{"formula": "delafossite GaAgO₂", "sg": "R3̄m", "case": "temperature: 300, doping: 20", "xc": "r²SCAN's bands with HSE06's correction to the gap (with spin-orbit coupling)", "calculated band gap with spin-orbit coupling, negative for an overlap [eV]": 2.03}